## In2WO6 (P4_2/mnm), +1% (001) biaxial strain
HSE06+D3(BJ)-ATM results
calculated smallest direct gap: 2.945 eV

## spinel Y2CdS4 (Fd-3m), +0.5% biaxial strain in the (001) plane
r2SCAN meta-GGA results
lowest optical phonon at the zone centre (negative if imaginary): 60.15 cm⁻¹
mean electronic relative permittivity: 5.516
long-wavelength refractive index (mean over directions): 2.349